First-principles data

## initially bare RuAl(110), after adsorbing 16.0 Cl per nm², removal of one surface atom as AlCl3(g), 1.00 nm² cell
RPBE//r²SCAN+rVV10 results
remark: not checked against measurements; a rebuilt layer, which a real surface needn't reach; an upper bound; r2SCAN+rVV10's magnetism here may be an artefact
energy of removal at the most favourable site found, using surface ligands where any are needed: -0.29 eV